## orthorhombic Ru5Si3(110)/cubic TlBr(110)
r2SCAN+rVV10 results
shortest distance across: 2.51 Å
interface dipole: 0.645 eV

## hexagonal Hf2S(0001)/B1 MgO(100)
r2SCAN+rVV10 results
shortest distance across: 2.40 Å
interface dipole: 2.80 eV

## tetragonal Y2BiO2(001)/cubic ZnS(100)
r2SCAN+rVV10 results
shortest distance across: 2.96 Å
interface dipole: -1.74 eV

## I4/mmm MoSi2(001) on P-31m Li2ZrF6(10-10)
r2SCAN+rVV10 results
shortest distance across: 2.87 Å
interface dipole: 0.335 eV

## cubic Laves phase PrMg2(100)/tetragonal Ga2AsP(001) [zincblende (100)]
r2SCAN+rVV10 results
shortest distance across: 2.61 Å
interface dipole: -1.14 eV

## cubic Si(111)/orthorhombic PbCl2(001)
r2SCAN+rVV10 results
shortest distance across: 2.16 Å

## orthorhombic YGe3(010)/B3 AlSb(100)
r2SCAN+rVV10 results
shortest distance across: 2.62 Å
interface dipole: -1.74 eV

## C2/m Nb6C5(11-1) on Fm-3m SrS(100)
r2SCAN+rVV10 results
shortest distance across: 2.64 Å
interface dipole: 1.81 eV

## Mn5Si3-type Ti5Si3(10-10)/orthorhombic ZnSiN2(010)
r2SCAN+rVV10 results
shortest distance across: 2.03 Å
interface dipole: -0.610 eV

## cubic BaMoO3(100)/cubic RbF(100)
r2SCAN+rVV10 results
shortest distance across: 2.17 Å
interface dipole: 2.40 eV

## Pm-3m TbMg(100) on P42/nmc ZrO2(100)
r2SCAN+rVV10 results
shortest distance across: 2.26 Å
interface dipole: 0.616 eV

## P21/c MoO2(10-1) on P3221 SiO2(10-10)
r2SCAN+rVV10 results
shortest distance across: 1.65 Å

## hexagonal Tc(10-11)/cubic CdF2(110)
r2SCAN+rVV10 results
shortest distance across: 2.12 Å
interface dipole: 0.841 eV

## hexagonal Ru(10-10)/B1 MgO(100)
r2SCAN+rVV10 results
shortest distance across: 2.35 Å
interface dipole: 1.82 eV

## tetragonal TiSb2(101)/cubic In2O3(110)
r2SCAN+rVV10 results
shortest distance across: 1.73 Å
interface dipole: 0.201 eV

## face-centered cubic Pt(110)/monoclinic LuTaO4(010)
r2SCAN+rVV10 results
shortest distance across: 2.07 Å
interface dipole: 0.464 eV

## cubic C(110)/rhombohedral Cs2O(0001)
r2SCAN+rVV10 results
shortest distance across: 3.36 Å

## hexagonal CrSi2(10-10)/cubic HfO2(110)
r2SCAN+rVV10 results
shortest distance across: 1.75 Å

## Pm-3m YZn(111) on Fm-3m SrS(100)
r2SCAN+rVV10 results
shortest distance across: 2.75 Å
interface dipole: 0.489 eV

## R-3m Bi4Se3(0001) on P42/mnm SnO2(101), fit 2
r2SCAN+rVV10 results
shortest distance across: 2.63 Å
interface dipole: -1.51 eV

## I4/mmm Ca4P2O(001) on Fd-3m Si(100), fit 3
r2SCAN+rVV10 results
shortest distance across: 2.37 Å
interface dipole: -2.18 eV

## Fm-3m Cu(110) on Pmc21 AlGaN2(100) [wurtzite (11-20)], fit 3
r2SCAN+rVV10 results
shortest distance across: 1.98 Å
interface dipole: -0.132 eV

## Fd-3m PrMg2(100) on Fm-3m SrS(100)
r2SCAN+rVV10 results
shortest distance across: 2.46 Å
interface dipole: 1.28 eV

## body-centered cubic W(110)/orthorhombic MoO3(100)
r2SCAN+rVV10 results
shortest distance across: 1.88 Å
interface dipole: -1.52 eV